First-principles data

According to r2SCAN, trigonal Mo3CH3 in P3m1 has a formation energy of 0.00 eV per atom. According to vdW-DF-cx, PtTeO3 in P21/m has a magnetic moment of 0.00 μB per atom. According to r²SCAN+D4, rhombohedral Bi8Te3 in R-3m has a volume of 35.4 Å³ per atom. According to r2SCAN, Zr2NiRuSi2 in Pmc21 has a density of 7.12 g/cm³, an energy above competing phases of 45 meV/atom, a cohesive energy of 6.20 eV/atom and a states at Fermi level of 0.70 per eV per atom. According to r²SCAN+rVV10, cubic NaBiTe2 in Fd-3m has a bulk modulus of 34 GPa. At the r²SCAN+U+rVV10 level, trigonal MnAlReO7 in P-3 shows a bulk modulus of 74 GPa. At the HSE06 level, tetragonal Mg4ThN4 in I4/m shows a calculated least direct gap of 2.16 eV and a calculated band gap with spin-orbit coupling of 1.88 eV. According to the study of adsorption in HSE06+D4 (starting from r²SCAN+rVV10's structures), a (101) slab of tetragonal TlInP2 in I-42d has an adsorption energy of O by HSE06+D4 of -0.01 eV, an adsorption energy of S by HSE06+D4 of -0.70 eV and an adsorption energy of O less that of S by HSE06+D4 of 0.69 eV.